Computed values

Crystal & Symmetry & System & Theory & Remark & Result \\
\hline
TiPtAuCu & I$\bar{4}$m2 & neutral Au monovacancy, 32-atom cell & r2SCAN+SOC & - & density of states N(E) averaged over approximately E$_F$ ± 0.4 eV 0.582 states/eV per atom \\
titanium digermanide & P2$_1$/m & - & SG4 & doubtful: the average over energy may be far from the value at the Fermi level itself, and can even change the other way & density of states N(E) averaged over approximately E$_F$ ± 0.4 eV 0.383 states/eV per atom \\
BaPd2P4 & I4/mmm & O substituting for P, 1 in 16 & PBEsol & - & density of states N(E) averaged over approximately E$_F$ ± 0.4 eV 0.272 states/eV per atom \\
Cr$_3$Se$_4$ & P$\bar{1}$ & neutral Se-on-Cr antisite (site 2 of 2), 28-atom cell & PBEsol & - & density of states N(E) averaged over approximately E$_F$ ± 0.4 eV 0.491 states/eV per atom; spin polarisation near the Fermi level 5.43 %; total magnetic moment per cell 2.986 μB; largest single-site spin moment (m$_{max}$) 2.620 μB \\
Pd$_3$In & Pmmn & Mg atom occupying an In lattice site, 1 in 8 & HSE06 & - & density of states N(E) averaged over approximately E$_F$ ± 0.4 eV 0.287 states/eV per atom \\
Rh$_2$NiGa$_3$ & P4/mmm & neutral Rh monovacancy, 24-atom cell & HSE06 & - & density of states N(E) averaged over approximately E$_F$ ± 0.4 eV 0.306 states/eV per atom \\
HfZrNbN2 & R3m & B substituting for N (next to 3 Hf and 3 Zr), 7.14% B & AM05 & - & density of states N(E) averaged over approximately E$_F$ ± 0.4 eV 0.372 states/eV per atom \\
YAuBi$_2$ & P4/mmm & Sn atom occupying a Bi lattice site, 1 in 16 & HSE06 & - & density of states N(E) averaged over approximately E$_F$ ± 0.4 eV 0.405 states/eV per atom \\
IrPt$_3$ & Pm$\bar{3}$m & neutral H interstitial, 32-atom cell & r2SCAN+SOC & - & density of states N(E) averaged over approximately E$_F$ ± 0.4 eV 1.260 states/eV per atom \\
G-phase Ti$_6$Co$_7$Al$_{16}$ & - & Zn atom occupying a Co lattice site (site 1 of 2), 1 in 7 & r²SCAN & - & density of states N(E) averaged over approximately E$_F$ ± 0.4 eV 0.540 states/eV per atom \\
Nb$_2$W$_2$S$_3$Se$_5$ & Pm & I atom occupying a Se lattice site (site 1 of 5), 1 in 10 & r2SCAN+D3(BJ) & - & density of states N(E) averaged over approximately E$_F$ ± 0.4 eV 0.354 states/eV per atom \\
AuCu & Pmma & Cd substituting for Au, 1 in 16 & r2SCAN+SOC & - & density of states N(E) averaged over approximately E$_F$ ± 0.4 eV 0.284 states/eV per atom \\